We ran r2SCAN on TiCeGe (P4/nmm, no. 129) and found that its shortest Ti–Ge distance is 2.72 Å and its shortest Ce–Ge distance is 3.09 Å.

When TmNdLi₂Se₄ (P2/m, no. 10) is calculated with r2SCAN, the shortest Li–Se distance is 2.81 Å, the shortest Tm–Se distance is 2.83 Å and the shortest Nd–Se distance is 2.93 Å.

We ran r2SCAN on Zn3(AsO4)2 (P21/c) and found that its shortest As–O distance is 1.67 Å and its shortest Zn–O distance is 1.95 Å.

We ran r2SCAN+rVV10 on YCa₄Se₅ (I4/mmm, no. 139) and found that its shortest Y–Se distance is 2.89 Å and its shortest Ca–Se distance is 2.93 Å.

When Nb₂TiSe₂S₄ (R3m, no. 160) is calculated with r2SCAN+rVV10, the shortest Nb–S distance is 2.49 Å and the shortest Ti–Se distance is 2.54 Å.

When Mn5Rh (Cmmm) is calculated with r2SCAN, the first-neighbor distance r(Mn–Mn) is 2.67 Å and the shortest Mn–Rh distance is 2.68 Å.

When TaYGe (I4/mmm, no. 139) is calculated with r2SCAN, the shortest Ta–Ge distance is 2.79 Å and the shortest Y–Ge distance is 2.95 Å.

We ran r2SCAN+U on CrMn₂NaF₈ (Cmmm, no. 65) and found that its shortest Cr–F distance is 1.91 Å, its shortest Mn–F distance is 2.07 Å and its shortest Na–F distance is 2.14 Å.

When Sn₃Ta₂Y₄C₃ (C2/c, no. 15) is calculated with r2SCAN, the shortest Ta–C distance is 2.15 Å, the shortest Y–C distance is 2.47 Å and the first-neighbor distance r(Sn–Sn) is 2.96 Å.

We ran r2SCAN on RhF₃ (Pnma, no. 62) and found that its shortest Rh–F distance is 1.98 Å.

We ran r2SCAN on Ta₄TiB₆ (Cmmm, no. 65) and found that its first-neighbor distance r(B–B) is 1.74 Å, its shortest Ta–B distance is 2.36 Å and its shortest Ti–B distance is 2.42 Å.

When SnTi₆Sb (Pm-3, no. 200) is calculated with r2SCAN, the first-neighbor distance r(Ti–Ti) is 2.61 Å, the shortest Ti–Sn distance is 2.93 Å and the shortest Ti–Sb distance is 2.94 Å.

We ran r2SCAN on ZrEr₂S₅ (Pnma, no. 62) and found that its shortest Zr–S distance is 2.51 Å and its shortest Er–S distance is 2.77 Å.

When Al₂Ir₃V (P4/mmm, no. 123) is calculated with r2SCAN, the shortest Ir–Al distance is 2.58 Å and the shortest V–Ir distance is 2.68 Å.

We ran r2SCAN on Au₂Si (C2/m, no. 12) and found that its shortest Au–Si distance is 2.45 Å.

We ran r2SCAN on Sn₂GaTi₅ (I4/mcm, no. 140) and found that its first-neighbor distance r(Ga–Ga) is 2.56 Å, its first-neighbor distance r(Ti–Ti) is 2.56 Å, its shortest Ti–Ga distance is 2.73 Å and its shortest Ti–Sn distance is 2.78 Å.